Simulation summary

At the HISS level, interstitial O2 in an amorphous In–Ga–Zn oxide with atomic ratio In:Ga:Zn = 1:3:2 (Fermi level at the conduction band minimum, against O2 gas) (remark: a learned potential made the glass; not checked against measurements, and a related check on crystals missed; without dispersion) shows a standard deviation over sites beside voids of the formation energy (charge 0) of 0.32 eV, a standard deviation over sites beside voids of the formation energy (charge -1) of 0.24 eV and a standard deviation over sites beside voids of the formation energy (charge -2) of 0.36 eV.

At the HISS level, an interstitial O2 molecule in amorphous In-Ga-Zn oxide (In:Ga:Zn = 2:1:1) (Fermi level at the conduction band minimum, against O2 gas) (remark: a learned potential made the glass; not checked against measurements, and a related check on crystals missed; without dispersion) shows a standard deviation over sites beside voids of the formation energy (charge 0) of 0.54 eV, a standard deviation over sites beside voids of the formation energy (charge -1) of 0.31 eV and a standard deviation over sites beside voids of the formation energy (charge -2) of 0.39 eV.

According to DD-PBE0, the molecular N2 interstitial defect in a-InGaZnO4 cooled at a rate of 3 K ps⁻¹ (Fermi level at the conduction band minimum, against N2 gas) (remark: a learned potential made the glass; not checked against measurements; without dispersion) has a standard deviation over sites beside voids of the formation energy (charge 0) of 0.25 eV.

At the HSE06 (relaxed in HSE06) level, one added water molecule (whole or as two hydroxyls) in amorphous In-Ga-Zn oxide (In:Ga:Zn = 1:1:4) (Fermi level at the conduction band minimum, against water vapour) (remark: a learned potential made the glass; not checked against measurements, and a related check on crystals missed; without dispersion) shows a standard deviation over sites beside voids of the formation energy (charge 0, as two hydroxyls) of 0.15 eV and a standard deviation over sites beside voids of the formation energy (charge 0, as a whole molecule) of 0.56 eV.

According to DD-PBE0, molecular O2 at an interstitial site in a-Ga2O3 (Fermi level at the conduction band minimum, against O2 gas) (remark: a learned potential made the glass; not checked against measurements, and a related check on crystals missed; without dispersion) has a standard deviation over sites beside voids of the formation energy (charge 0) of 0.52 eV, a standard deviation over sites beside voids of the formation energy (charge -1) of 0.56 eV and a standard deviation over sites beside voids of the formation energy (charge -2) of 0.37 eV.

According to hybrid DFT (HSE06), interstitial H2 in an amorphous In–Ga–Zn oxide with atomic ratio In:Ga:Zn = 2:1:3 (Fermi level at the conduction band minimum, against H2 gas) (remark: a learned potential made the glass; not checked against measurements) has a standard deviation over sites beside voids of the formation energy (charge 0, where H2 stays whole) of 0.16 eV.

According to HISS, an interstitial H2 molecule in amorphous In-Ga-Zn oxide (In:Ga:Zn = 1:3:6) (Fermi level at the conduction band minimum, against H2 gas) (remark: a learned potential made the glass; not checked against measurements) has a standard deviation over sites beside voids of the formation energy (charge 0, where H2 stays whole) of 0.10 eV.